crystal & symmetry & method & net magnetization [μB/atom] \\
\hline
MgInAlSiO6 & P21 & r2SCAN meta-GGA & 0.00 \\